DFT results

r2SCAN+rVV10 gives an amorphous solid of 98.0% SnO2, 2.0% Sb2O5 by moles (remark: a learned potential made the glass) a density of 6.60 g/cm³.

r2SCAN+rVV10 gives melt-quenched amorphous zinc tin oxide (Zn0.6Sn0.4O1.4) (remark: a learned potential made the glass) a density of 6.182 g/cm³, a Young's modulus of 112.346 GPa, a mean coordination of the cations of 5.004, a mean bond length of 2.032 Å and a formation energy of -1.666 eV/atom.